Computed values

Fe1 Ge3 Ti4 (space group I4/mcm) | r2SCAN meta-GGA | N(E$_F$) 0.59 per eV per atom
C$_{24}$H$_{38}$Si$_2$ (space group P$\bar{1}$) | r²SCAN+rVV10 | elastic constant C$_{44}$ 6.5 GPa | elastic constant C$_{55}$ 7.6 GPa | elastic constant C$_{66}$ 6.1 GPa | elastic constant C$_{14}$ -0.5 GPa | elastic constant C$_{15}$ 0.8 GPa | elastic constant C$_{16}$ -0.2 GPa
Fe1 Mn1 O6 Sb1 (space group P4$_2$nm) | HSE06 hybrid DFT | calculated direct gap E$_g$^dir 3.12 eV | calculated band gap with SOC 2.97 eV
Fe6Co2N (space group I4/mmm) | r2SCAN meta-GGA | calculated band-gap energy 0.00 eV